{"formula": "orthorhombic ordered MgSe0.125Te0.875", "sg": "Pmm2, orthorhombic", "case": "ε = +4.5% along [010], all other strain components zero", "xc": "mTASK", "orientationally averaged effective hole mass (harmonic average) [m₀]": 0.623}
{"formula": "cubic Pb4SO3", "sg": "P-43m, cubic", "xc": "LDA", "cell volume per atom [Å³ per atom]": 23.3}
{"formula": "Cs2CeCl6", "sg": "Fm-3m", "xc": "r²SCAN", "polycrystalline Poisson's ratio ν (Hill average)": 0.290, "longitudinal acoustic velocity (polycrystalline average) [km s⁻¹]": 2.322, "polycrystalline transverse sound velocity [km s⁻¹]": 1.262, "θD from the mean sound velocity [K]": 129.3}
{"formula": "orthorhombic ordered Mg0.25Cd0.75O", "sg": "Pmmm, orthorhombic", "xc": "HSE06", "cell length a [angstrom]": 3.242, "cell parameter along the b axis [angstrom]": 4.627, "lattice constant c [angstrom]": 6.572, "calculated density [g/cm3]": 7.167, "mean nearest-neighbour distance [angstrom]": 2.256, "smallest first-neighbour distance of cadmium [angstrom]": 2.281}
{"formula": "tetragonal Hf3FeRh2", "sg": "P4/mmm, tetragonal", "case": "(001) in-plane biaxial strain of +1.2%", "xc": "r²SCAN", "lattice strain perpendicular to the (001) planes [%]": -1.751}
{"formula": "orthorhombic AgCu2Al4", "sg": "Cmmm, orthorhombic", "xc": "PET-OMat-S (machine-learned potential)", "lowest q = 0 optical phonon frequency ν_opt (minus sign if imaginary) [cm-1]": 64.84}
{"formula": "monoclinic C3H6MoN2O6", "sg": "P21/m, monoclinic", "xc": "HSE06", "remark": "doubtful: it includes the strain energy of another functional's geometry", "E_form [eV per atom]": -0.51}
{"formula": "trigonal NaLiZnTe2", "sg": "P3m1, trigonal", "case": "+3% (0001) biaxial strain, out-of-plane dimension fixed", "xc": "HSE06", "effective mass of electrons [m₀]": 0.14}
{"formula": "cubic ordered MnSe0.75S0.25", "sg": "P-43m, cubic", "xc": "SevenNet-0 (machine-learned potential)", "remark": "not the ground state", "lowest q = 0 optical phonon frequency ν_opt (minus sign if imaginary) [cm-1]": 65.20}
{"formula": "tetragonal TiTaNiGa5", "sg": "P4/mmm, tetragonal", "xc": "SevenNet-0 (machine-learned potential)", "remark": "without LO-TO splitting", "highest-frequency Γ mode without LO–TO splitting [cm-1]": 225}
{"formula": "triclinic Au8In2Bi", "sg": "P-1, triclinic", "case": "+1.6% (100) biaxial strain, out-of-plane dimension fixed", "xc": "r²SCAN", "mean nearest-neighbour distance [angstrom]": 2.885, "smallest first-neighbour distance of gold [angstrom]": 2.797, "longest Au bond length in the first coordination shell [angstrom]": 3.288}
{"formula": "trigonal Hf3ZrBi2As2", "sg": "P3m1, trigonal", "xc": "r²SCAN", "single-crystal elastic constant C33 [GPa]": 179.1, "single-crystal elastic constant C44 [GPa]": 99.61, "polycrystalline Poisson's ratio ν (Hill average)": 0.275, "longitudinal acoustic velocity (polycrystalline average) [km s⁻¹]": 4.160, "polycrystalline transverse sound velocity [km s⁻¹]": 2.320, "θD from the mean sound velocity [K]": 272.0}
{"formula": "hexagonal MnWP2", "sg": "P63/mmc, hexagonal", "xc": "SevenNet-0 (machine-learned potential)", "lowest q = 0 optical phonon frequency ν_opt (minus sign if imaginary) [cm-1]": 60.59}
{"formula": "tetragonal Cs4KCuO2Te", "sg": "P4/mmm, tetragonal", "xc": "SCAN+rVV10", "cell volume per atom [Å³ per atom]": 35.3}
{"formula": "beta-CuCNS", "sg": "R3m", "case": "-3% biaxial strain in the (10-10) plane, other dimensions held", "xc": "HSE06", "mean nearest-neighbour distance [angstrom]": 1.464, "smallest first-neighbour distance of carbon [angstrom]": 1.157, "longest C bond length in the first coordination shell [angstrom]": 1.157}
{"formula": "rhombohedral VP2S6", "sg": "R3, rhombohedral", "xc": "r²SCAN+rVV10", "net magnetization [μB/atom]": 0.11}
{"formula": "orthorhombic U4B3C5", "sg": "Pmm2, orthorhombic", "case": "+1.2% strain applied along the [100] axis", "xc": "PBEsol", "D(E) averaged from about 0.4 eV below to about 0.4 eV above EF [states/eV per atom]": 1.115, "strain energy [meV per atom]": 1.357, "longitudinal stress in uniaxial tension (+) or compression (−) [GPa]": 2.932}
{"formula": "tetragonal NdAs2O4Cl", "sg": "P4/mmm, tetragonal", "xc": "PBEsol+SOC", "maximum site-projected spin moment [μB]": 2.673, "maximum absolute local orbital moment [μB]": 1.864}
{"formula": "orthorhombic CaZn2O3", "sg": "Immm, orthorhombic", "xc": "r²SCAN", "calculated band-gap energy [eV]": 1.83}
{"formula": "cubic Ba2GaTaO6", "sg": "Fm-3m, cubic", "xc": "RPA@r²SCAN", "E_form [eV per atom]": -3.04}
{"formula": "tetragonal Fe2PtNiN", "sg": "P4/mmm, tetragonal", "case": "pressurized to 10 GPa", "xc": "PBEsol", "D(E) averaged from about 0.2 eV below to about 0.2 eV above EF [states/eV per atom]": 0.838, "near-EF spin polarization [%]": -58.41, "maximum site-projected spin moment [μB]": 2.478, "magnetocrystalline anisotropy energy (positive for an easy axis) [meV per atom]": 0.321, "magnetocrystalline anisotropy energy density (positive for an easy axis) [MJ/m³]": 4.903, "M_orb for the most magnetic atomic species [μB]": 0.030}
{"formula": "trigonal Sc2Ti3N4", "sg": "P-3m1, trigonal", "case": "(0001) in-plane biaxial strain of +2%", "xc": "r²SCAN", "D(E) averaged from about 0.2 eV below to about 0.2 eV above EF [states/eV per atom]": 0.414, "strain energy [meV per atom]": 12.94, "mean in-plane stress σ∥ (positive = tensile) [GPa]": 9.337}
{"formula": "rhombohedral RbLaS2", "sg": "R-3m, rhombohedral", "xc": "PBEsol", "effective mass of electrons [m₀]": 0.63}
{"formula": "monoclinic SnIBr2", "sg": "C2/m, monoclinic", "case": "(001) in-plane biaxial strain of -2%", "xc": "evGW0@r²SCAN", "calculated minimum direct band gap [eV]": 4.561}